Calculated properties

Ag₈Sr₃ (Immm, #71) | r2SCAN meta-GGA | dNN(Ag–Ag): 2.72 angstrom | Sr–Ag nearest-neighbor distance: 3.36 angstrom
BaPt₂Sb₂ (P2₁/m, #11) | r2SCAN meta-GGA | L* value: 72 | redness (a*): 3 | b* value: 9 | CIELAB chroma: 10